Simulation summary

Compound & Space group & System & Functional & Remark & Result \\
\hline
Ba$_3$Nb$_2$O$_2$(PO$_4$)$_4$ & #2 & nitrogen replacing oxygen, lattice site 2i, frac. coords [0.05, 0.19, 0.22] & DFT-HSE06 & further charges may be stable & (2+/+) charge transition level above the VBM 1.48 eV; (2+/+) charge transition level below the CBM 3.41 eV; (+/-) charge transition level above the VBM 1.94 eV; (+/-) charge transition level below the CBM 2.95 eV \\
CdIn$_4$P$_4$Se & #160 & magnesium replacing indium, 3a (0, 0, 0.59) & r²SCAN+rVV10 with HSE06 band edges & - & (0/-) charge transition level above the VBM 0.06 eV; (0/-) charge transition level below the CBM 1.19 eV \\
MgHf2O5 & Cmcm & Hf on Mg's site & DFT-HSE06 & further charges may be stable & (2+/0) charge transition level above the VBM 5.56 eV; (2+/0) charge transition level below the CBM 0.89 eV; (0/-) charge transition level above the VBM 5.57 eV; (0/-) charge transition level below the CBM 0.88 eV; (-/2-) charge transition level above the VBM 5.70 eV; (-/2-) charge transition level below the CBM 0.76 eV \\
Rb5LiO2Te & P4/mmm & F on Te's site & DFT-HSE06 & - & (+/0) charge transition level above the VBM 1.65 eV; (+/0) charge transition level below the CBM 0.31 eV \\
Sr$_3$P$_{14}$ & #14 & carbon replacing phosphorus, 4e site (0.25, 0.0, 0.68) & DFT-HSE06 & - & (+/0) charge transition level above the VBM 0.76 eV; (+/0) charge transition level below the CBM 1.78 eV; (0/-) charge transition level above the VBM 0.77 eV; (0/-) charge transition level below the CBM 1.77 eV \\
Mg$_2$HgZnSe$_4$ & #121 & iron replacing magnesium & DFT-HSE06 & - & (+/0) charge transition level above the VBM 0.62 eV; (+/0) charge transition level below the CBM 1.52 eV \\
barium copper tin sulfide (BaCu$_2$SnS$_4$) & #152 & aluminum replacing tin & r²SCAN with HSE06 band edges & - & (0/-) charge transition level above the VBM 0.07 eV; (0/-) charge transition level below the CBM 1.53 eV \\
YSc5N6 & C2/m & Zr on Y's site & DFT-HSE06 & further charges may be stable & (+/0) charge transition level above the VBM 0.95 eV; (+/0) charge transition level below the CBM 0.00 eV \\
MgCdO$_2$ & #160 & magnesium vacancy & DFT-HSE06 & - & (-/2-) charge transition level above the VBM 1.35 eV; (-/2-) charge transition level below the CBM 0.82 eV \\
monoclinic hafnium(IV) oxide & - & magnesium replacing hafnium adjacent to a copper interstitial & DFT-HSE06 & - & (2+/+) charge transition level above the VBM 0.23 eV; (2+/+) charge transition level below the CBM 5.45 eV; (+/0) charge transition level above the VBM 1.13 eV; (+/0) charge transition level below the CBM 4.56 eV; (0/-) charge transition level above the VBM 3.14 eV; (0/-) charge transition level below the CBM 2.55 eV \\
NaRhZrO$_4$ & #74 & nitrogen replacing oxygen, 8h site at (0, 0.05, 0.25) & DD-RSH-CAM & - & (+/0) charge transition level above the VBM 0.60 eV; (+/0) charge transition level below the CBM 4.13 eV; (0/-) charge transition level above the VBM 2.65 eV; (0/-) charge transition level below the CBM 2.08 eV \\
C$_{14}$H$_{14}$Cl$_2$N$_4$Zn & #4 & chlorine vacancy, 2a (0.08, 0.18, 0.37) & r²SCAN+rVV10 with HSE06 band edges & - & (+/0) charge transition level above the VBM 3.31 eV; (+/0) charge transition level below the CBM 1.97 eV; (0/-) charge transition level above the VBM 4.12 eV; (0/-) charge transition level below the CBM 1.16 eV \\
ceria (ceric oxide) & #225 & yttrium replacing cerium & r²SCAN with HSE06 band edges & further charges may be stable & (2+/+) charge transition level above the VBM 0.84 eV; (2+/+) charge transition level below the CBM 2.67 eV; (+/-) charge transition level above the VBM 0.89 eV; (+/-) charge transition level below the CBM 2.62 eV \\
IGZO (ZnInGaO$_4$) & #160 & lithium replacing gallium & DFT-HSE06 & - & (2+/+) charge transition level above the VBM 0.04 eV; (2+/+) charge transition level below the CBM 3.00 eV; (+/0) charge transition level above the VBM 0.59 eV; (+/0) charge transition level below the CBM 2.45 eV; (0/-) charge transition level above the VBM 0.85 eV; (0/-) charge transition level below the CBM 2.19 eV \\
CdAl$_4$As$_4$Se & #160 & aluminum-on-cadmium antisite defect & r²SCAN with HSE06 band edges & - & (+/0) charge transition level above the VBM 2.19 eV; (+/0) charge transition level below the CBM 0.04 eV \\
BaAg$_2$O$_2$ & #141 & nitrogen replacing oxygen & DFT-HSE06 & - & (+/0) charge transition level above the VBM 0.48 eV; (+/0) charge transition level below the CBM 2.58 eV; (0/-) charge transition level above the VBM 1.50 eV; (0/-) charge transition level below the CBM 1.56 eV \\
calcium ferrite-type magnesium aluminium oxide & - & hydrogen interstitial & DFT-HSE06 & - & (+/-) charge transition level above the VBM 4.68 eV; (+/-) charge transition level below the CBM 2.46 eV \\
BaAlNbO$_5$ & #15 & nitrogen replacing oxygen, 4e site (0, 0.06, 0.25) & r²SCAN with HSE06 band edges & - & (3+/2+) charge transition level above the VBM 1.55 eV; (3+/2+) charge transition level below the CBM 2.93 eV \\
KMgP$_3$O$_9$ & #188 & chlorine replacing oxygen, Wyckoff 12l, x/a = 0.07, y/b = 0.41, z/c = 0.12 & DFT-HSE06 & - & (+/-) charge transition level above the VBM 4.15 eV; (+/-) charge transition level below the CBM 2.87 eV \\
tetraindium triselenide (In$_4$Se$_3$) & #58 & nitrogen replacing selenium, Wyckoff position 4g (0.35, 0.1, 0) & DFT-HSE06 & further charges may be stable & (+/-) charge transition level above the VBM 0.55 eV; (+/-) charge transition level below the CBM 0.05 eV \\
PbUO4 & Pbcm & interstitial Pb & r²SCAN with HSE06 band edges & further charges may be stable & (4+/2+) charge transition level above the VBM 0.72 eV; (4+/2+) charge transition level below the CBM 2.42 eV \\
BiRhSe & #198 & selenium vacancy & r²SCAN with HSE06 band edges & further charges may be stable & (2+/0) charge transition level above the VBM 0.23 eV; (2+/0) charge transition level below the CBM 0.47 eV \\
cerium(IV) orthosilicate (CeSiO$_4$) & #141 & cerium vacancy & DFT-HSE06 & - & (0/-) charge transition level above the VBM 1.31 eV; (0/-) charge transition level below the CBM 1.87 eV; (-/2-) charge transition level above the VBM 1.34 eV; (-/2-) charge transition level below the CBM 1.84 eV; (2-/4-) charge transition level above the VBM 1.50 eV; (2-/4-) charge transition level below the CBM 1.68 eV \\
Ba$_2$BiInS$_5$ & #36 & hydrogen interstitial & DFT-HSE06 & - & (+/-) charge transition level above the VBM 1.74 eV; (+/-) charge transition level below the CBM 0.53 eV \\